monoclinic InTa(PO4)2(SO4) in Cc, substitutional chlorine on the oxygen site, 4a site at (0.44, 0.45, 0.36); r2SCAN with HSE06 band edges; no-phonon line energy for hole trapping by the defect in charge state 0: 3.74 eV; Franck-Condon shift d_FC for capture of a hole by a center of charge 0: 1.04 eV; average vibrational quantum for hole capture by a center of charge 0: 107 meV; classical nonradiative hole-trapping barrier (defect charge 0 before capture): 1.75 eV; E_em (radiative h⁺ capture, initial charge 0): 2.70 eV; emission bandwidth at room temperature for hole capture by a center of charge 0: 0.80 eV
monoclinic AgInTeSe in Cc, selenium vacancy; HSE06 hybrid DFT; (2+/0) transition level above the valence band: 0.23 eV; (2+/0) transition level below the conduction band: 0.69 eV
alpha-Si3N4 in P31c, substitutional titanium on the silicon site, 6c lattice site at (0.08, 0.51, 0) in reduced coordinates; r2SCAN with HSE06 band edges; (0/-) acceptor level above the valence band: 4.17 eV; (0/-) acceptor level below the conduction band: 1.97 eV; (-/2-) double acceptor level above the valence band: 5.62 eV; (-/2-) double acceptor level below the conduction band: 0.52 eV
Te0.051W0.949S2 in R3m, random alloy; r2SCAN+rVV10 (remark: The semilocal gap was 0.05 eV narrower at other k-points than at the end members' valleys, so the gap is too wide by about that); mixing energy: 40.3 meV/atom; interaction parameter of mixing Ω_mix: 2.487 eV per shared site; crystallographic density D_x: 7.35 g/cm3; excess volume relative to Vegard's law: 0.3 %
tolovkite (IrSbS) in P213, (110) surface, ending in S over Ir; r2SCAN meta-GGA; surface energy σ: 1.56 J/m^2
monoclinic Cu2ZnIn2S5 in Cm, antisite zinc on the copper sublattice, 2a site (0, 0, 0), most favorable growth conditions for the defect; r2SCAN with HSE06 band edges; formation energy (charge +1, Fermi level at VBM): -0.62 eV; formation energy (charge 0, Fermi level at VBM): 0.52 eV
Cd2ZnSe2S in Cmc21, neutral S vacancy, S-rich; r2SCAN+rVV10; defect formation enthalpy ΔH_f: 3.19 eV
Ruddlesden–Popper KLaTiO4, (001) surface, outermost layer K, subsurface O, from the bulk band edges; r2SCAN meta-GGA; EA: 1.06 eV
tetragonal ordered CuIn0.5Al0.5Te2 in I-42m; r2SCAN+rVV10 with HSE06 band edges; p-type doping limit above the VBM: -0.27 eV; n-type pinning energy below the conduction band minimum: 0.44 eV
monoclinic Pt6Si5 in P21/m, (10-1) surface, outermost layer Pt (out of PtSi), subsurface PtSi, Si (out of PtSi) and PtSi; r2SCAN meta-GGA; direction-averaged surface stress (tensile positive): 2.4 N/m
Li4InAsO6 in C2, Li on In's site; r2SCAN with HSE06 band edges; (-/2-) double acceptor level above the valence band: 1.92 eV; (-/2-) double acceptor level below the conduction band: 2.97 eV
rock-salt MgS, substitutional copper on the magnesium site; HSE06 hybrid DFT; (+/0) donor level above the valence band: 0.27 eV; (+/0) donor level below the conduction band: 3.54 eV; (0/-) acceptor level above the valence band: 1.41 eV; (0/-) acceptor level below the conduction band: 2.39 eV
LaNi2B2C in I4/mmm, (101) surface, ending in half a plane of La over Ni; r2SCAN meta-GGA; surface energy σ: 1.68 J/m^2
monoclinic Sr5Ga6O14 in P21/c, native oxygen interstitial; r2SCAN with HSE06 band edges; (+/0) donor level above the valence band: 0.94 eV; (+/0) donor level below the conduction band: 3.82 eV; (0/2-) transition level above the valence band: 2.66 eV; (0/2-) transition level below the conduction band: 2.11 eV
monoclinic Bi6HfO8(PO4)2 in C2, native bismuth interstitial; r2SCAN with HSE06 band edges; emission bandwidth at room temperature for hole capture by a center of charge +2: 0.53 eV
Ba2PdAl in R3m; r2SCAN+rVV10; saturation magnetic polarisation J_s: 0.057 T; spin polarization at the Fermi level: -36 %